Simulation summary

According to DD-r2SCANH with spin-orbit coupling, sodium bismuth indium oxide (Na4BiInO6) [C2] has a calculated band gap of 4.40 eV. According to PET-OMAD, Reuss's bound at 300 K (on a structure that the potential relaxed and DFT didn't), the Sc-Zr-Ga compound ScZr2Ga [P4/mmm] has a Reuss bulk modulus at 300 K by a learned potential of 97 GPa.